Computed values

According to DFT-r2SCAN, intermetallic YCu$_{3}$Ga$_{2}$ (Cmmm, No. 65) has an Y 4d PDOS per atom integrated over occupied states of 2.2, a DOS-weighted average of E − E$_{F}$ over occupied Y 4d states of -2.42 eV, a Cu 3d PDOS per atom integrated over occupied states of 9.7, a DOS-weighted average of E − E$_{F}$ over occupied Cu 3d states of -3.38 eV, a Ga 4s PDOS per atom integrated over occupied states of 1.1 and a DOS-weighted average of E − E$_{F}$ over occupied Ga 4s states of -7.18 eV.

According to r2SCAN+U, barium manganese titanium oxide (Ba$_{3}$MnTi$_{2}$O$_{9}$) (P$\bar{3}$m1, No. 164) has a volume of 12.5 A^3/atom.

At the DFT-r2SCAN level, intermetallic Mg$_{5}$Rh$_{6}$Bi (Cmmm, No. 65) shows a volume-specific absorption cross-section σ$_{abs}$/V of a small sphere in H₂O (400–700 nm) of 20 μm²/μm³ and a volume-specific absorption cross-section σ$_{abs}$/V of a small sphere in H₂O (700–1350 nm) of 6.4 μm²/μm³.

At the DFT-r2SCAN level, lanthanum magnesium gallium nitride (La$_{2}$MgGaN) (P4/mmm, No. 123) shows a bulk resistivity times mean free path along the axis where the product is largest of 46.2 ×10⁻¹⁶ Ω m².

At the r2SCAN+U level, Fe$_{4}$OF$_{6}$ (C2/c, No. 15) shows a maximum sphere-projected spin moment of 3.49 μ_B and a min E(other magnetic orders) − min E(altermagnetic orders) of -1.5 meV per magnetic atom.

At the DFT-r2SCAN level, intermetallic LaZrIr (P4/nmm, No. 129) shows a DOS at E$_{F}$ with SOC of 1.10 per eV per atom and a cohesive energy with SOC of 6.03 eV atom⁻¹.

At the DFT-r2SCAN level, strontium technetium oxide (Sr$_{3}$Tc$_{2}$O$_{7}$) (I4/mmm, No. 139) shows an AFM–PM transition temperature T$_{N}$ of 615 K, a mean-field transition temperature T$_{MF}$ of 1090 K, a Weiss temperature θ$_{W}$ of -989 K, a magnon band width of 222 meV and a highest magnon speed of 88 km/s.

According to DFT-r2SCAN, Cu2ZrSn (P63/mmc) has a ΔH$_{f}$ of -0.31 eV atom⁻¹.

At the DFT-r2SCAN level, intermetallic Fe$_{2}$CoRh$_{6}$ (Fmmm, No. 69) shows a ΔH$_{f}$ of -0.04 eV atom⁻¹.

According to DFT-r2SCAN, CrCuRbTeSeS (P2$_{1}$/m, No. 11) has a volume of 24.7 A^3/atom.

At the r2SCAN+rVV10 level, calcium tin sulfide (Ca$_{2}$Sn$_{2}$S$_{5}$) (Cmc2$_{1}$, No. 36) shows a Sn–S nearest-neighbor distance of 2.34 Å and a Ca–S nearest-neighbor distance of 2.80 Å.

At the DFT-r2SCAN level, intermetallic Sc$_{3}$Cu$_{2}$In$_{3}$ (P$\bar{6}$2m, No. 189) shows a plasma frequency of 4.15 eV, a square root of the mean-square Fermi velocity of 5.08 ×10⁵ m/s, a ρλ of 14.9 ×10⁻¹⁶ Ω m², a minimum unscreened plasma frequency of 3.19 eV, a ħω_p (max) of 5.60 eV and an electrical resistivity times electron mean free path (ρ·λ) for transport along the best axis of 8.28 ×10⁻¹⁶ Ω m².

According to DFT-r2SCAN, Ca2Pd4AlGe3 (P-4m2) has an electric field gradient V$_{zz}$ at Ca of 0.83 ×10²¹ V/m², a Ca quadrupolar asymmetry parameter η$_{Q}$ of 0.82, a Ca NQCC (absolute value) of 0.822 MHz, a maximum calcium nuclear quadrupole resonance (NQR) frequency of 0.163 MHz, an electric field gradient V$_{zz}$ at Al of -1.49 ×10²¹ V/m² and an Al quadrupolar asymmetry parameter η$_{Q}$ of 0.00.

At the r2SCAN+rVV10 level, Ag$_{2}$BaSiSe$_{2}$S$_{2}$ (C2, No. 5) shows a computed band gap E$_{g}$ of 1.03 eV.

At the DFT-r2SCAN level, intermetallic La$_{2}$IrZn$_{2}$ (C2/m, No. 12) shows an Im ε$_{inter}$ at ħω = 0.5 eV of 83, an Im ε$_{inter}$ at ħω = 0.75 eV of 42, an Im ε$_{inter}$ at ħω = 1 eV of 33, an Im ε$_{inter}$ at ħω = 1.25 eV of 27, an Im ε$_{inter}$ at ħω = 1.5 eV of 23 and an Im ε$_{inter}$ at ħω = 2 eV of 16.

According to r2SCAN+rVV10, rubidium protactinium chloride (Rb$_{2}$PaCl$_{7}$) (C2/c, No. 15) has a computed band gap E$_{g}$ of 2.29 eV.

According to DFT-r2SCAN, intermetallic NdNiAl (P$\bar{6}$2m, No. 189) has an Im ε$_{inter}$ at ħω = 0.5 eV of 75, an Im ε$_{inter}$ at ħω = 0.75 eV of 53, an Im ε$_{inter}$ at ħω = 1 eV of 43, an Im ε$_{inter}$ at ħω = 1.25 eV of 27, an Im ε$_{inter}$ at ħω = 1.5 eV of 19 and an Im ε$_{inter}$ at ħω = 2 eV of 23.

According to DFT-r2SCAN, EuOF (R$\bar{3}$m, No. 166) has a conduction-band effective mass parallel to the ab plane of 7.8 m_0.

At the DFT-r2SCAN level, RhNaF₅ (C2/c) shows a volume of 14.4 A^3/atom.

At the DFT-r2SCAN level, intermetallic Ca$_{2}$La$_{2}$Y$_{3}$ (Cmmm, No. 65) shows a net magnetic moment μ of 0.00 Bohr magnetons per atom.

According to DFT-r2SCAN, intermetallic Sr$_{3}$Zn$_{3}$Ga$_{2}$ (Cmcm, No. 63) has a R at λ = 450 nm of 49 %, a R at λ = 550 nm of 57 %, a R at λ = 633 nm of 59 % and a R at λ = 650 nm of 58 %.

At the DFT-r2SCAN level, silver neptunium fluoride (Ag$_{3}$NpF$_{8}$) (I4/mmm, No. 139) shows a volume of 14.5 A^3/atom.

According to DFT-r2SCAN, the 99Ru nuclear gamma resonance (NGR) spectrum of intermetallic Sc$_{5}$RuCu$_{4}$ (P4/mmm, No. 123) has an isomer shift (IS) at the Ru site relative to Ru metal of -0.04 mm/s, a Ru Mössbauer quadrupole coupling constant e²qQ of 0.40 mm/s, an electric field gradient V$_{zz}$ at Ru of 5.11 ×10²¹ V/m² and a Ru quadrupolar asymmetry parameter η$_{Q}$ of 0.00.

According to DFT-r2SCAN, the 119Sn nuclear gamma resonance (NGR) spectrum of aluminum tin fluoride (AlSnF$_{5}$) (Immm, No. 71) has a Sn IS vs. CaSnO$_{3}$ or SnO$_{2}$ of 4.70 mm/s, a tin quadrupole splitting Δ of 0.46 mm/s, an electric field gradient V$_{zz}$ at Sn of -5.11 ×10²¹ V/m² and a Sn quadrupolar asymmetry parameter η$_{Q}$ of 0.71.

At the DFT-r2SCAN level, apatite-type Cd$_{5}$P$_{3}$O$_{12}$Cl shows a P–O nearest-neighbor distance of 1.53 Å, a Cd–O nearest-neighbor distance of 2.23 Å and a Cd–Cl nearest-neighbor distance of 2.57 Å.

According to DFT-r2SCAN, intermetallic Rh$_{3}$IrPt$_{4}$ (I4/mmm, No. 139) has a volume-specific absorption cross-section σ$_{abs}$/V of a small sphere in H₂O (400–700 nm) of 7.9 μm²/μm³ and a volume-specific absorption cross-section σ$_{abs}$/V of a small sphere in H₂O (700–1350 nm) of 1.6 μm²/μm³.

According to DFT-r2SCAN, intermetallic Ti$_{3}$Nb$_{3}$Al$_{2}$ (Pmmm, No. 47) has an unscreened free-carrier plasma energy ħω_p of 3.37 eV, a smallest principal Drude plasma energy ħω_p of 2.50 eV, a lowest plasmon energy of 17.86 eV, a solar absorptivity of the opaque material of 39 %, a luminous transmittance of a 10 nm thick film of 17 % and a bandwidth of hyperbolic dispersion of 0.00 eV.

According to DFT-r2SCAN, bismuth copper oxide (BiCuO$_{3}$) (P2$_{1}$/c, No. 14) has a Cu–O nearest-neighbor distance of 1.80 Å and a Bi–O nearest-neighbor distance of 2.19 Å.

According to DFT-r2SCAN, lanthanum iron iridium germanide (LaFeIrGe$_{2}$) (I$\bar{4}$m2, No. 119) has a ΔH$_{f}$ of -0.64 eV atom⁻¹.

According to DFT-r2SCAN, La2ScPt4Ge3 (P-4m2) has a volume-specific absorption cross-section σ$_{abs}$/V of a small sphere in H₂O (400–700 nm) of 16 μm²/μm³ and a volume-specific absorption cross-section σ$_{abs}$/V of a small sphere in H₂O (700–1350 nm) of 8.8 μm²/μm³.

At the DFT-r2SCAN level, the 119Sn nuclear gamma resonance (NGR) spectrum of intermetallic HfMn$_{4}$Sn (F$\bar{4}$3m, No. 216) shows a Sn IS vs. CaSnO$_{3}$ or SnO$_{2}$ of 1.40 mm/s, a tin quadrupole splitting Δ of 0.19 mm/s, an electric field gradient V$_{zz}$ at Sn of -2.32 ×10²¹ V/m² and a Sn quadrupolar asymmetry parameter η$_{Q}$ of 0.00.

According to DFT-r2SCAN, Sc4Pd3Au (R-3m) has a second-order elastic constant C$_{11}$ of 172 GPa, a second-order elastic constant C$_{12}$ of 95.3 GPa, a second-order elastic constant C$_{13}$ of 91.8 GPa, a second-order elastic constant C$_{33}$ of 171 GPa, a second-order elastic constant C$_{44}$ of 37.3 GPa and a second-order elastic constant C$_{14}$ of -3.4 GPa.